crystal & symmetry & case & method & remark & result \\
\hline
monoclinic HfO2 & P21/c & In on Hf's site next to In on Hf's site, in its lowest form at each charge & hybrid DFT (HSE06) & the pair may not be bound; its two charges lie on unlike sites or axes; not checked against measurements & transition level above the valence band top at a hydrostatic volume change of -1.5% (0/-2) 1.325 eV; transition level above the valence band top at a hydrostatic volume change of +1.5% (0/-2) 1.289 eV; transition level above the valence band top at -2% biaxial strain in the (001) plane (0/-2) 1.392 eV; transition level above the valence band top at +2% biaxial strain in the (001) plane (0/-2) 1.273 eV; transition level above the valence band top at -1% strain under uniaxial stress along [100] (0/-2) 1.335 eV; transition level above the valence band top at +1% strain under uniaxial stress along [100] (0/-2) 1.274 eV \\
Ge (germanium) & - & Au_{Ge}, lowest-energy configuration for each charge state & hybrid DFT (HSE06) & the spin is unsure & transition level above the valence band top at a hydrostatic volume change of -1.5% (0/-1) 0.245 eV; transition level above the valence band top at a hydrostatic volume change of +1.5% (0/-1) 0.257 eV; transition level above the valence band top at -1% strain under uniaxial stress along [110] in the most favourable orientation (0/-1) 0.132 eV; transition level above the valence band top at +1% strain under uniaxial stress along [110] in the most favourable orientation (0/-1) 0.147 eV \\
HfZrO4 & Pc & C on O's site next to Y on Hf's site, an ordered alloy, in its lowest form at each charge & hybrid DFT (HSE06) & the pair may not be bound; the supercell may bias an open shell's anisotropy; its two charges lie on unlike sites or axes; not checked against measurements & transition level above the valence band top at a hydrostatic volume change of -1.5% (-1/-2) 3.532 eV; transition level above the valence band top at a hydrostatic volume change of +1.5% (-1/-2) 3.408 eV; transition level above the valence band top at -2% biaxial strain in the (001) plane (-1/-2) 3.738 eV; transition level above the valence band top at -1% strain under uniaxial stress along [100] (-1/-2) 3.444 eV; transition level above the valence band top at +1% strain under uniaxial stress along [100] (-1/-2) 3.485 eV \\
theta-alumina & C2/m & (Mg_{Al} + Si_{Al}) complex, lowest-energy configuration for each charge state & hybrid DFT (HSE06) & the supercell may bias an open shell's anisotropy; not checked against measurements & transition level above the valence band top at a hydrostatic volume change of -1.5% (+1/0) 0.149 eV; transition level above the valence band top at a hydrostatic volume change of +1.5% (+1/0) 0.192 eV; transition level above the valence band top at -2% biaxial strain in the (001) plane (+1/0) 0.147 eV; transition level above the valence band top at +2% biaxial strain in the (001) plane (+1/0) 0.197 eV; transition level above the valence band top at -1% strain under uniaxial stress along [100] (+1/0) 0.167 eV; transition level above the valence band top at +1% strain under uniaxial stress along [100] (+1/0) 0.173 eV \\
InP (indium phosphide) & - & Ga_{P}, lowest-energy configuration for each charge state & hybrid DFT (HSE06) & the spin is unsure & transition level above the valence band top at a hydrostatic volume change of -1.5% (0/-1) 0.788 eV; transition level above the valence band top at a hydrostatic volume change of +1.5% (0/-1) 0.792 eV; transition level above the valence band top at -2% biaxial strain in the (001) plane in the most favourable orientation (0/-1) 0.770 eV; transition level above the valence band top at +2% biaxial strain in the (001) plane in the most favourable orientation (0/-1) 0.634 eV; transition level above the valence band top at -1% strain under uniaxial stress along [110] in the most favourable orientation (0/-1) 0.704 eV; transition level above the valence band top at +1% strain under uniaxial stress along [110] in the most favourable orientation (0/-1) 0.778 eV \\
monoclinic zirconia & P21/c & (Nb_{Zr} + Va_{Zr}) complex, lowest-energy configuration for each charge state & hybrid DFT (HSE06) & the supercell may bias an open shell's anisotropy; its two charges lie on unlike sites or axes; not checked against measurements & transition level above the valence band top at a hydrostatic volume change of -1.5% (-3/-4) 4.795 eV; transition level above the valence band top at a hydrostatic volume change of +1.5% (-3/-4) 4.639 eV; transition level above the valence band top at -2% biaxial strain in the (001) plane (-3/-4) 4.932 eV; transition level above the valence band top at +2% biaxial strain in the (001) plane (-3/-4) 4.571 eV; transition level above the valence band top at -1% strain under uniaxial stress along [100] (-3/-4) 4.750 eV; transition level above the valence band top at +1% strain under uniaxial stress along [100] (-3/-4) 4.671 eV \\
low quartz (silica) & - & (Ga_{Si} + N_{O}) complex, lowest-energy configuration for each charge state & hybrid DFT (HSE06) & the supercell may bias an open shell's anisotropy; depends on the cell's size; its two charges lie on unlike sites or axes; not checked against measurements & transition level above the valence band top at a hydrostatic volume change of -1.5% (+1/0) 1.814 eV; transition level above the valence band top at a hydrostatic volume change of +1.5% (+1/0) 1.686 eV; transition level above the valence band top at -2% biaxial strain in the (001) plane (+1/0) 1.790 eV; transition level above the valence band top at +2% biaxial strain in the (001) plane (+1/0) 1.679 eV; transition level above the valence band top at -1% strain under uniaxial stress along [100] in the most favourable orientation (+1/0) 1.823 eV; transition level above the valence band top at +1% strain under uniaxial stress along [100] in the most favourable orientation (+1/0) 1.781 eV \\
GaN (gallium nitride) & - & (Li_{Ga} + H_{i}) complex, lowest-energy configuration for each charge state & hybrid DFT (HSE06) & not checked against measurements & transition level above the valence band top at a hydrostatic volume change of -1.5% (+1/0) 0.085 eV; transition level above the valence band top at a hydrostatic volume change of +1.5% (+1/0) 0.132 eV; transition level above the valence band top at -2% biaxial strain in the (001) plane (+1/0) 0.015 eV; transition level above the valence band top at +2% biaxial strain in the (001) plane (+1/0) 0.078 eV; transition level above the valence band top at -1% strain under uniaxial stress along [100] in the most favourable orientation (+1/0) 0.046 eV; transition level above the valence band top at +1% strain under uniaxial stress along [100] in the most favourable orientation (+1/0) 0.074 eV \\
diamond (carbon) & - & (B_{C} + O_{C}) complex, lowest-energy configuration for each charge state & hybrid DFT (HSE06) & - & transition level above the valence band top at a hydrostatic volume change of -1.5% (+1/0) 1.362 eV; transition level above the valence band top at a hydrostatic volume change of +1.5% (+1/0) 1.272 eV; transition level above the valence band top at -2% biaxial strain in the (001) plane in the most favourable orientation (+1/0) 1.208 eV; transition level above the valence band top at +2% biaxial strain in the (001) plane in the most favourable orientation (+1/0) 0.921 eV; transition level above the valence band top at -1% strain under uniaxial stress along [110] in the most favourable orientation (+1/0) 1.222 eV; transition level above the valence band top at +1% strain under uniaxial stress along [110] in the most favourable orientation (+1/0) 1.142 eV \\
rhombohedral perovskite lanthanum aluminate & - & (N_{O} + Va_{O}) complex, lowest-energy configuration for each charge state & hybrid DFT (HSE06) & rough, as the host's stress is far from linear; the supercell may bias an open shell's anisotropy; not checked against measurements & transition level above the valence band top at a hydrostatic volume change of -1.5% (0/-1) 4.105 eV; transition level above the valence band top at a hydrostatic volume change of +1.5% (0/-1) 4.100 eV; transition level above the valence band top at +2% biaxial strain in the (001) plane (0/-1) 4.028 eV; transition level above the valence band top at -1% strain under uniaxial stress along [100] in the most favourable orientation (0/-1) 4.020 eV; transition level above the valence band top at +1% strain under uniaxial stress along [100] in the most favourable orientation (0/-1) 4.058 eV \\